First-principles data

Formula, Symmetry, Theory, Remark, Result
orthorhombic In3Au, Pmmn, TM, doubtful, DOS near EF (about ±0.2 eV) 0.411 states/eV per atom
tetragonal NiIr, I41/amd, MS-B86bl, -, DOS near EF (about ±0.2 eV) 1.044 states/eV per atom; ⟨vF⟩ 3.512 10⁵ m/s